{"formula": "rutile VO2", "case": "substitutional phosphorus impurity at the oxygen site (P_O), site fraction 1/16", "xc": "r2SCAN", "remark": "doubtful", "substitution energy E_sub [eV]": 5.56}
{"formula": "SnS2", "sg": "I41/amd", "case": "substitutional carbon impurity at the sulfur site (C_S), site fraction 1/16", "xc": "r2SCAN", "substitution energy E_sub [eV]": 5.32}